[HSE06@PBE] Bi2SSeTe (space group R3m, No. 160), sheet, number of layers: 1 (remark: doubtful): E_vac − E_VBM = 6.22 eV
[PBEsol] Na2MnN2 (space group P-3m1), (11-20) surface, 7.4 Å film: near-Fermi-level density of states (DOS, window half-width ≈ 0.2 eV) = 0.327 states/eV per atom, spin polarization around the Fermi energy = -53.63 %, maximum spin magnetic moment on a single atom = 2.188 μ_B
[HSE06@PBE] Mg5Zn2O7 (001) (space group C2/m, No. 12), d_slab = 13.2 Å: E_vac − E_VBM = 5.92 eV
[PBEsol] Ta2NbCN2 (space group Amm2), (010) surface, 4.6 Å film: near-Fermi-level density of states (DOS, window half-width ≈ 0.2 eV) = 1.112 states/eV per atom
[r2SCAN+rVV10] Si3GeO8 (space group P3): electron effective mass m* = 0.61 m0
[PBEsol] YAuPb (space group F-43m), (110) surface, 11.9 Å film: avg. NN distance rNN = 2.882 angstrom, slab thickness between the outermost nuclei = 10.19 angstrom, closest atom–atom distance = 2.794 angstrom
[PBEsol] Ti3AlO6 (space group R3): atomic volume = 9.8 Å^3/atom
[LDA] Cd3HgZn4Se8 (space group R3m, No. 160): heat of formation = -0.47 eV/atom
[r²SCAN] LaLuSc2Al4O12 (space group C2/m, No. 12) (remark: doubtful: it includes the strain energy of another functional's geometry): heat of formation = -3.46 eV/atom
[PBE] PtPd, (100) film, about 9 Å thick ({111} on the underlying cubic axes), with Ni for the outermost Pd: near-Fermi-level density of states (DOS, window half-width ≈ 0.2 eV) = 1.833 states/eV per atom, spin polarization around the Fermi energy = -52.63 %, maximum spin magnetic moment on a single atom = 0.964 μ_B
[PBE+D3(BJ)] rhombohedral molybdenum(IV) sulfide, sheet, 2-layer: avg. NN distance rNN = 2.400 angstrom, z_max − z_min of the atomic positions = 9.151 angstrom, average spacing between adjacent layers = 6.018 angstrom
[PW91] HfNbCrN3 (space group P3m1, No. 156): near-Fermi-level density of states (DOS, window half-width ≈ 0.4 eV) = 0.281 states/eV per atom
[PBE] B2 cesium hydride, neutral Cs vacancy, 32-atom simulation cell: computed largest spacing between adjacent energy levels near the Fermi level = 2.594 eV, computed energy separation between the highest filled and lowest empty states = 0.000 eV; vs experiment: CsH (Fm-3m): band gap = 4.4 eV (at zero pressure)
[SevenNet-0 (machine-learned potential)] tungsten phosphide (space group P-6m2, No. 187), neutral P vacancy, 36-atom cell, W-rich growth conditions: energy of formation = 1.28 eV
[r²SCAN] titanium oxybromide (space group Pmmn, No. 59), sheet, number of layers: 1 (remark: doubtful: it includes the strain energy of another functional's geometry): heat of formation = -2.40 eV/atom
[r²SCAN] δ-tungsten mononitride (11-20) (space group P-6m2, No. 187), d_slab = 9.9 Å: γ_surf = 1.86 J/m²